Calculated properties

amorphous InGaZnO4, Zn atom (bonded to 5 O at 1.90 to 2.18 Å), defect-free, quenched sample 2 by r²SCAN (remark: such values missed their lab check; a learned potential made the glass) -> C_Q(⁶⁷Zn) -17.8 MHz, EFG tensor asymmetry 0.63
HfO2 (Pca21), C on O's site next to Mg on Hf's site, in its lowest form at each charge by r²SCAN (remark: not checked against measurements) -> ΔV_rel (q = +1, EF = EV) 1.6 Å^3, relaxation volume in charge state +1 with the Fermi level at the conduction band minimum 3.4 Å^3
silicon carbide (No. 186), (0001) 1SSF(4,2), 6H polytype, Zhdanov numbers counted towards the Si face, under 3% compressive strain along the plane's normal, counting the work against that constant stress by r²SCAN -> dilatation normal to the fault plane -0.001 Å, potential energy offset for electrons across the fault, cation-face side minus anion-face side 0.001 eV
Si dangling bond (backed by three O) with added F near the interface of SiO2 on Si(110), 4.3 Å into the amorphous SiO2 from interface 2 by r²SCAN (remark: one site in one model; the site was built around H, so may be tight; a lower structure may be missing; not checked against measurements) -> energy gain on capture of a free F atom (positive if bound) without change of the charge state 0 7.04 eV, BE relative to gas-phase atomic F (EF − EV = 0 in Si, positive = favorable binding) 6.50 eV, binding energy referenced to a single F atom in vacuum (Fermi level midway between the Si VBM and CBM, positive for exothermic binding) 6.88 eV, binding energy relative to an isolated F atom with the Fermi level at the Si conduction band minimum (positive = bound) 7.04 eV
neutral Al atom interacting with a neutral W atom in vacuum, lowest electronic state found, relative to the separate atoms by scalar-relativistic MP2 (remark: not checked against measurements; lacks spin-orbit coupling, which matters here) -> potential energy of interaction with the atoms 0.9 Å apart 179.1 eV, potential energy of interaction with the atoms 1 Å apart 115.7 eV, potential energy of interaction with the atoms 1.1 Å apart 74.48 eV, potential energy of interaction with the atoms 1.2 Å apart 47.89 eV, potential energy of interaction with the atoms 1.3 Å apart 31.08 eV, potential energy of interaction with the atoms 1.4 Å apart 20.39 eV
wurtzite Ga₀.₇₅Sc₀.₂₅N alloyed with La at 8.33% of the cation sites, stress-free, one quasi-random Ga32Sc12La4N48 cell by HSE06 (remark: not checked against measurements) -> kt2 (electromechanical coupling) 9.6 %
reaction SiH* → H* + Si* on Si/Ti-terminated C54-TiSi2(131) (axes a < b < c) by rev-vdW-DF2 (remark: this method missed its lab check) -> forward barrier Ea,fwd, referenced to the adsorbed reactant 0.19 eV
first transition state in the aqueous cleavage of the Si-H bond of SiH(SiH3)2-H (a cluster model of silicon) by water (helped by ethylenediamine), 3 further explicit waters, etchant at 1 mol/L, associative path; at this point: Si-O forms by B3LYP-D4/C-PCM -> r(Si–H_leaving) 1.488 Å, imaginary frequency magnitude 97 cm^-1, forming Si–O bond distance 2.215 Å, angle of the bond being formed to the leaving-group bond 79 deg